Crystal  Space group  Case  Functional  Remark  Result
tetragonal Ir3PtCu2  #99  -  DFT (r2SCAN)  -  density 18.29 g/cm³; mean distance to the nearest neighbour 2.606 Å; lattice constant a 2.733 Å; lattice constant c 10.92 Å; mean distance from the Pt site to its 12 nearest neighbours 2.756 Å
monoclinic Ti2ZrMoC4  #12  -  PET-OMat-S (machine-learned potential)  -  shear modulus (Hill average) 171.8 GPa; Young's modulus (Hill average) 421.6 GPa; Poisson's ratio (Hill average) 0.227; longitudinal speed of sound in a polycrystal 8.772 km/s; transverse speed of sound in a polycrystal 5.212 km/s; elastic Debye temperature 775.8 K
La2FeO4  I4/mmm  -  hybrid DFT (HSE06)  -  net magnetic moment 0.55 μB/atom
monoclinic GeSi13  #8  pressurized to 1 GPa  Tersoff (force field)  -  volume 20.0 Å³/atom
Nb3Mn5Co3Zn  P3m1  -  PET-OMat-S (machine-learned potential)  -  volume 12.8 Å³/atom
orthorhombic Hf3AlN2  #71  -  DFT (r2SCAN)  -  density of states within about 0.2 eV of the Fermi level 0.279 states/eV per atom
triclinic AgAu3O4  #2  P-1-ordered, unlike-pair fraction 46%  SOGGA  -  density of states within about 0.4 eV of the Fermi level 0.270 states/eV per atom
Bi2S2Se  R-3m  -  PET-OMat-S+D3(BJ) (machine-learned potential)  without LO-TO splitting  highest zone-center phonon frequency 258 cm-1
ZnCN2  R-3m  -  DFT (r2SCAN)  -  onset of strong absorption (10 per μm) 4.481 eV; reflectance at 589 nm 15.08 %; refractive index at 589 nm 2.270; extinction coefficient at 589 nm 0.000; refractive index at 193 nm 1.972; extinction coefficient at 193 nm 1.344
hexagonal MnNi6Hg  #187  fixed MnNi6Zn cell  DFT (r2SCAN)  -  mean distance to the nearest neighbour 2.445 Å; mean distance from the Hg site to its 12 nearest neighbours 2.534 Å
triclinic C34H20F4O2  #2  pressurized to 4.5 GPa  r2SCAN+D3(BJ)  doubtful  mean electron effective mass 2.00 m_e
cubic Rb2HgF6  #225  -  PET-MAD-S 1.6 (machine-learned potential)  -  formation energy -1.98 eV/atom